Simulation summary

compound	space group	theory	result
Cr1 F6 Pd1	P-1, no. 2	r²SCAN+U shifted to the HSE06 gap	calculated absorption onset relative to the band gap 0.04 eV; optical absorption edge at 10 μm⁻¹ (direct transitions only) 2.49 eV; direct optical absorption coefficient α at λ = 589 nm 0.00 per μm; maximum theoretical PV efficiency for a 0.5-micrometer-thick absorber (direct absorption only) 15.5 %
Al1 Nb1 Zr2	P4/mmm, no. 123	r²SCAN	heat of formation -0.22 eV atom⁻¹
Rh3Zn2Al	Cmmm	r²SCAN	resistivity–mean free path product along the worst axis 10.8 ×10⁻¹⁶ Ω m²
LiIn2CrF6	Fm-3m	r²SCAN+U	effective density of states in the valence band at room temperature 8.5e+19 cm⁻³; energy separation to the next valence band of the same spin 0.19 eV; depth of the opposite-spin valence-band top below the VBM 0.13 eV
KTP-type RbTiO(PO4)	-	r²SCAN	CBM effective mass 6.60 m_0
C2 Na1 O6 Tm1	C2/c, no. 15	r²SCAN	distance between the nearest carbon and oxygen atoms 1.27 Å; distance between the nearest thulium and oxygen atoms 2.20 Å; distance between the nearest sodium and oxygen atoms 2.42 Å
Bi2Ge2Se5	P-3m1	r²SCAN+rVV10	average Bi Bader charge 1.07 e; average Ge Bader charge 0.74 e; average Se Bader charge -0.72 e
Ce1 Cs1 Nb2 O7	P4/mmm, no. 123	r²SCAN+U	V/N 15.6 A^3/atom
F8 I1 K3	I4/mmm, no. 139	r²SCAN with spin–orbit coupling	band gap Eg including spin-orbit coupling (r2SCAN) 4.07 eV
Gd1 Li1 O8 W2	P2/c, no. 13	r²SCAN shifted to the HSE06 gap	refractive index at 589 nm for light polarized along b 2.09; 589 nm index of refraction with vibration direction approximately normal to (100) 2.11; n(589 nm) at 9° from c 2.20
Ba2MnS4	I4/mmm	r²SCAN with spin–orbit coupling	magnetocrystalline anisotropy energy per unit volume -0.11 MJ/m³; anisotropy energy E_ani -0.12 meV per magnetic atom; magnetic polarization J (spin only) 0.21 T
ZnMn2O8	P-3	r²SCAN+rVV10	conduction-band density-of-states effective mass 3.1 m_0; 300 K effective density of conduction-band states NC 1.4e+20 cm⁻³; energy separation between the two lowest conduction bands 0.35 eV; effective mass of a hole (m*h) 3.8 m_0; hole density-of-states effective mass 16 m_0; effective density of states in the valence band at room temperature 1.5e+21 cm⁻³
Mn2 Ti1 V1	P4/mmm, no. 123	r²SCAN	V/N 13.3 A^3/atom
Ir1 Sn1 Zr1	P-62c, no. 190	r²SCAN	modulus of rigidity 77.3 GPa; Young's modulus E 201 GPa; Poisson's ratio 0.30; ρ 11.6 g cm⁻³; B 167 GPa; universal anisotropy 0.10
Ce1 La3 O4 Se3	Amm2, no. 38	r²SCAN	calculated energy gap 0.00 eV
O24 P1 Si5 Y1 Zr5	C222, no. 21	r²SCAN	VB1–VB2 splitting 0.08 eV
Al1 Sc2 Y1	P4/mmm, no. 123	r²SCAN	N(EF) 0.75 per eV per atom
Np1 O6 Pa1 Tl2	I4/mmm, no. 139	r²SCAN shifted to the HSE06 gap	optical absorption edge at 1 μm⁻¹ (direct transitions only) 3.16 eV; calculated absorption onset relative to the band gap 0.07 eV; optical absorption edge at 10 μm⁻¹ (direct transitions only) 5.06 eV; direct optical absorption coefficient α at λ = 589 nm 0.00 per μm; maximum theoretical PV efficiency for a 0.5-micrometer-thick absorber (direct absorption only) 2.5 %
Sr3SnN	C2/m	r²SCAN+rVV10	electron effective mass along the b axis 0.24 m_0; conduction-band effective mass at 20° from the normal to the (001) plane 0.29 m_0; effective electron mass at 5° to the [10−1] direction 0.36 m_0
Cu4ZnIn	F-43m	r²SCAN	Cu 3d orbital occupancy per atom 9.8; occupied Cu 3d band centre relative to EF -3.06 eV; Zn 3d orbital occupancy per atom 10; occupied Zn 3d band centre relative to EF -7.50 eV; In 5s orbital occupancy per atom 1.4; occupied In 5s band centre relative to EF -5.98 eV
Lu3PtAl3Si2	P-62m	r²SCAN	ε2 at 3 eV excluding the intraband (Drude) term 20; ε2 at 5 eV excluding the intraband (Drude) term 9.6
C9H19O5P	P-1, no. 2	r²SCAN+rVV10	V/N 7.5 A^3/atom
Cl1 Sb1 Se1	Pnma, no. 62	r²SCAN+rVV10	heat of formation -0.66 eV atom⁻¹
Zr2TiAuO	P4/mmm	r²SCAN	electronic density of states N(EF) with SO coupling 0.49 per eV per atom
Ge2 Pt1	P2_1/c, no. 14	r²SCAN	heat of formation -0.32 eV atom⁻¹
ReTe2	P-1	r²SCAN+rVV10	pressure coefficient of the band gap dE_g/dP -152 meV/GPa; calculated dE_g/d ln V 4.74 eV; calculated change in the smallest direct energy gap per unit volumetric strain 3.26 eV; B 31.2 GPa
Al3 Fe1 Ti2	P6_3/mmc, no. 194	r²SCAN	distance between the nearest iron and aluminum atoms 2.50 Å; distance between the nearest titanium and aluminum atoms 2.89 Å
Au3 Cu4 Pt1	I4/mmm, no. 139	r²SCAN	V/N 14.2 A^3/atom
Eu1 I1 O2 Sb1	Cmcm, no. 63	r²SCAN shifted to the HSE06 gap	refractive index n (λ → ∞) 2.18; high-frequency dielectric constant 4.77; index of refraction at 589 nm 2.38; long-wavelength Δn 0.060; birefringence at 589 nm 0.066; optical absorption edge at 1 μm⁻¹ (direct transitions only) 2.26 eV
Ac2 C1 N2 O2	P-3m1, no. 164	r²SCAN shifted to the HSE06 gap	refractive index n (λ → ∞) 1.92; high-frequency dielectric constant 3.68; index of refraction at 589 nm 1.95; long-wavelength Δn 0.279; birefringence at 589 nm 0.305; Abbe number 37
Pt1 Sc5 Zn4	P4/mmm, no. 123	r²SCAN	average Sc Bader charge 1.50 e; average Pt Bader charge -1.95 e; average Zn Bader charge -1.38 e
Au6 Ba2 Pt1 Zn1	C2/m, no. 12	r²SCAN	interband ε2 averaged over 800–2500 nm 27